First-principles data

| Compound | Space group | Case | Functional | Remark | Result | experimental value |
|---|---|---|---|---|---|---|
| trigonal Bi2 Mn1 V1 | P-3m1 | - | GGA-PBE | - | density of states within about 0.2 eV of the Fermi level 0.926 states/eV per atom; mean Fermi velocity 2.748 10⁵ m/s; spin polarisation near the Fermi level 44.17 %; largest spin moment on one atom 3.389 μB | - |
| HfVO4 | P4/mmm | at 9 GPa | GGA-PBE | - | net moment 0.17 μB per atom | - |
| trigonal C3 N3 Nb4 V2 | P3m1 | - | GGA-PBE | doubtful: it includes the strain energy of another functional's geometry | energy of formation -0.76 eV per atom | - |
| tetragonal Ca1 Hf2 O6 Pb1 | P4/mmm | same cell size and shape as SrPbHf<sub>2</sub>O<sub>6</sub> | GGA-PBE | doubtful | mean electron mass 0.47 electron masses | - |
| monoclinic Ni2 Pd1 Pt1 Si4 | Pm | +2% equibiaxial strain in (100), other strain components zero | GGA-PBE | - | mean distance to the nearest neighbour 2.367 Å; shortest distance from Pt to its first shell of neighbours 2.420 Å; longest distance from Pt to its first shell of neighbours 2.901 Å | - |
| tetragonal BaTiO3 | P4mm | on the lattice of PbTiO3 | PBE+U | - | mean electronic relative permittivity 5.470; long-wavelength refractive index (mean over directions) 2.339; birefringence (extraordinary less ordinary index) -0.125 | unstrained BaTiO3 (P4mm): electronic permittivity = 5.76 (square of refractive index), refractive index = 2.365 (at 546 nm), size of the birefringence = 0.097 (single crystal, at 450 nm) |
| HfPtS2Se2 | Pm | -3% uniaxial strain along [010] | PBE+D3(BJ) | - | calculated smallest direct gap 0.483 eV | - |
| orthorhombic Mn1 S1 | Cmc2<sub>1</sub> | - | GGA-PBEsol | - | density 3.740 g/cm³; mean distance to the nearest neighbour 2.314 Å; lattice constant a 3.813 Å; lattice constant b 6.412 Å; lattice constant c 6.319 Å; mean distance from the S site to its 4 nearest neighbours 2.325 Å | Mn1 S1 (cubic): density = 3.99 g/cm³ (298 K) |